Calculated properties

GGA-PBE gives Bi2FeO6Sc (space group #146) a highest spin magnetic moment among all atomic sites of 3.951 μ_B. r2SCAN+rVV10+SOC predicts that a sheet of ZrSnSe3Te (+3% biaxial strain in its plane) (remark: doubtful) has a work function φ of 5.65 eV. GGA-PBE predicts that C2SiW (space group #186) (-4.5% uniaxial strain along [0001]) has an average DOS within approximately ±0.2 eV of the Fermi level of 0.473 states/eV per atom, a strain energy E_s of 29.99 meV per atom and a uniaxial stress (+ tensile, − compressive) of -17.71 GPa. GGA-PBE gives an atomically thin sheet of Cl2InSe2Y (remark: doubtful) a conduction band minimum below the vacuum level of 4.12 eV. LDA gives Na2O2Pt (space group #71) (+1.2% biaxial strain in the (001) plane) a strain energy E_s of 2.322 meV per atom and a direction-averaged in-plane stress σ_ip (positive for tension) of 2.391 GPa. GGA-PBEsol gives beta-MoGe2 (space group I4/mmm) a lattice parameter a of 3.297 Å, a unit-cell edge length c of 8.190 Å, a mass density of 9.000 g cm⁻³, an average nearest-neighbour interatomic distance of 2.666 Å, a smallest first-neighbour distance of germanium of 2.657 Å and a maximum distance from Ge to its first-shell neighbors of 2.767 Å. In experiments on MoGe2 (I4/mmm), a = 3.31 Å (MoSi2 type, high-temperature phase) and the density is 8.91 g/cm³ (β, MoSi2 type, calculated from X-ray cell). PBE+D3 predicts that Al4AsP2Sb (space group #8) (-3% uniaxial strain along [010]) has a harmonic average of the effective mass of holes over crystal directions of 0.251 m₀. GLLB-SC predicts that α-BeCl2 (space group #72) (+2% biaxial strain in the (100) plane, other dimensions held) has a harmonic average of the effective mass of holes over crystal directions of 3.146 m₀. GGA-PBEsol predicts that Hf2TiVO8 (space group Cm) (-2.25% uniaxial strain along [001]) has a magnetic moment of 0.08 μ_B/atom. GGA-PBE predicts that AlInN5Sc3 (space group #160) has a static dielectric constant of 43.2. GLLB-SC gives Pt2S7SeSn2 (space group #156) a harmonic average of the effective mass of holes over crystal directions of 1.096 m₀. rVV10 gives Mo3ReS6Se2 (space group #8) (+1.5% shear strain between [100] and [010]) a theoretical E_g of 0.00 eV. GGA-PBEsol gives Ga2PAs (space group Cm) (-1% biaxial strain in the (100) plane) an average volume per atom of 21.0 A^3/atom. r2SCAN+rVV10 gives Ag3Hg (space group #221) an average DOS within approximately ±0.2 eV of the Fermi level of 0.248 states/eV per atom, an average v_F of 13.75 10⁵ m/s, an isotropic shear modulus μ (Hill approximation) of 26.43 GPa, a VRH Young's modulus of 73.02 GPa, an elastic modulus C11 of 121.9 GPa and an elastic modulus C12 of 93.34 GPa. LDA predicts that BiNi2PSr (space group #107) has an average DOS within approximately ±0.2 eV of the Fermi level of 0.806 states/eV per atom. LDA+U predicts that O4Sn3Zn (space group #2) (remark: doubtful: it includes the strain energy of another functional's geometry) has a total energy with respect to the Pmm2 configuration with 35% unlike-atom pairs of -10.80 meV per atom. r²SCAN predicts that AsIn4P2Sb (space group #6) (remark: doubtful) has an isotropic shear modulus μ (Hill approximation) of 27.45 GPa, a VRH Young's modulus of 70.98 GPa, a Poisson's ratio from the Hill-averaged bulk and shear moduli of 0.293, a H_V (empirical estimate) of 4.146 GPa, a longitudinal wave speed c_L in a polycrystal of 4.249 km/s and a polycrystalline transverse sound velocity of 2.301 km/s. optB88-vdW gives InGaAl2Se6 (space group R3) (+1.2% biaxial strain in the (0001) plane) a strain energy E_s of 2.617 meV per atom and a direction-averaged in-plane stress σ_ip (positive for tension) of 1.557 GPa. r²SCAN predicts that Co2F6Li (space group #102) has a highest spin magnetic moment among all atomic sites of 3.140 μ_B. GGA-PBE predicts that H8PbV (space group #38) (remark: not the ground state) has a magnetic moment of 0.29 μ_B/atom. MACE-MPA-0 (machine-learned potential) gives Al2C2TiW3 (space group #164) (P-3m1 order with 17% unlike pairs) a bulk modulus K of 213 GPa. GGA-PBEsol predicts that Hf2N2O (space group #8) has a lattice parameter a of 13.46 Å, a unit cell dimension b of 3.241 Å, a unit-cell edge length c of 8.112 Å, a mass density of 11.46 g cm⁻³, an average nearest-neighbour interatomic distance of 2.098 Å and an angle between the a and c axes of the conventional cell of 99.97 degrees. LAK gives delta-AuSn (space group #194) (+2% uniaxial strain along [11-20], other dimensions held) an average DOS within approximately ±0.2 eV of the Fermi level of 0.339 states/eV per atom, an average v_F of 11.47 10⁵ m/s, a strain energy E_s of 2.142 meV per atom and a uniaxial stress (+ tensile, − compressive) of 1.362 GPa. LDA predicts that HgNa2O2 (space group #139) (+1.2% shear strain between [100] and [001]) has a theoretical E_g of 1.59 eV.